Calculated properties

Task: estimate the DFT-r2SCAN result for Ge8Se3Te5 [Cm] (+3% biaxial strain in the (001) plane, other dimensions held).
Answer: average nearest-neighbor distance ⟨dNN⟩ 2.720 Å, min. Se–1NN distance 2.588 Å and maximum first-shell bond length around selenium 3.417 Å

Q: What does DFT (LDA) give for monoclinic Mg₄CdZnO₆ [P2/m] (remark: doubtful)?
A: The directionally averaged hole effective mass (harmonic mean) is 1.127 m_e.

Q: What does DFT (LDA) give for Na2CdSe2O6 [R-3m]?
A: The electron band mass is 0.64 m_e.

Q: What does MACE-MPA-0 (machine-learned potential) give for rhombohedral GaInAsSb [R3m]?
A: The average volume per atom is 29.7 Å3/atom.

Q: What does DFT-PBEsol give for Mg14AlSb [P-6m2]?
A: The density of states N(E) averaged over approximately EF ± 0.4 eV is 0.408 states/eV per atom.

Task: estimate the PET-MAD-S 1.6 (machine-learned potential) result for monoclinic Mg₁₀TlIn [C2] (under biaxial strain of -1.2% in the (001) plane).
Answer: average volume per atom 22.4 Å3/atom

Q: What does HSE06@PBE give for trigonal Hf₅S₂Se₈ [P3̄m1] (under biaxial strain of +1.5% in the (0001) plane)?
A: The calculated Eg^dir is 2.147 eV.

Task: estimate the optB88-vdW result for monoclinic K₂CoI₄ [P2₁/m] (under biaxial strain of +0.8% in the (001) plane).
Answer: maximum local spin moment 2.329 Bohr magnetons

Task: estimate the DFT-PBE result for monoclinic InGa₂AlAs₄ [Pm].
Answer: theoretical density 4.806 g/cm3, average nearest-neighbor distance ⟨dNN⟩ 2.506 Å, lattice parameter a 7.170 Å, lattice constant b 4.137 Å, c lattice constant 7.176 Å and angle between the a and c axes of the conventional cell 109.4 degrees

Q: What does DFT-PBE give for monoclinic Si₃C₂Ge [Cm]?
A: The density of states N(E) averaged over approximately EF ± 0.4 eV is 0.148 states/eV per atom.

Task: estimate the r²SCAN+rVV10 result for monoclinic PtP₂SnSe₆ [C2].
Answer: electron band mass 0.54 m_e

Task: estimate the DFT-PBE result for VW2MoSi8 [P2/m] (+2% biaxial strain in the (010) plane).
Answer: average volume per atom 14.0 Å3/atom

Task: estimate the HSE06@PBE result for monoclinic InPS₂Te₂ [C2].
Answer: calculated Eg^dir 1.028 eV

Task: estimate the DFT-r2SCAN result for cubic VNiSi [F4̄3m] (at the lattice parameters of TaNiSi).
Answer: net magnetic moment μ 0.33 μB per atom

Task: estimate the mBJ result for Mn2ZrTiO6 [R3] (+2.4% biaxial strain in the (0001) plane) (remark: not the ground state).
Answer: net magnetic moment μ 1.00 μB per atom

Task: estimate the MACE-MPA-0 (machine-learned potential) result for tetragonal RbScCuN₂ [P4̄m2].
Answer: second-order elastic constant C44 6.12 GPa

Task: estimate the PET-OMat-S (machine-learned potential) result for cubic NiZn₄ [Im3̄m].
Answer: formation energy -0.06 eV/atom

Q: What does HSE06@PBE give for a nanosheet of Sb₃GaSe₄Te₂ (-0.5% equibiaxial in-plane strain)?
A: The calculated Eg^dir is 0.998 eV.

Task: estimate the PBE+U result for cubic HgMn₅O₈ [F4̄3m].
Answer: maximum local spin moment 4.580 Bohr magnetons

Q: What does DFT-PBEsol give for trigonal Ca₃Zn₆As₃BiP₂ [P31m] (under uniaxial strain of +1.6% in the [112̄0] direction, other dimensions fixed)?
A: The calculated Eg^dir is 0.259 eV.

Q: What does DFT (LDA) give for GeF2 [P42/mnm]?
A: The calculated Eg^dir is 2.948 eV.

Task: estimate the PBE+D3(BJ) result for tetragonal Ba₂HgSnH₈ [P4mm].
Answer: theoretical density 5.911 g/cm3, average nearest-neighbor distance ⟨dNN⟩ 2.193 Å, lattice parameter a 4.086 Å, c lattice constant 10.13 Å and mean distance d_avg of the 5 nearest atoms from the Hg site 2.034 Å

Q: What does DFT-PBE give for Ru2Co2PtAl5 [P4mm] (-1.2% uniaxial strain along [001])?
A: The average volume per atom is 13.0 Å3/atom.

Task: estimate the DFT-PBE result for cubic K₂LiScCl₆ [Fm3̄m].
Answer: formation energy -2.06 eV/atom